Simulation summary

Cs1 K1 Mg4 P4 Rb2 (I4mm), +1% (100) biaxial strain by GW (G0W0 from r²SCAN) => calculated band gap Eg 2.56 eV
Te4 Zr3 (R-3m) by vdW-DF3-opt1 => average volume per atom 27.4 Å^3/atom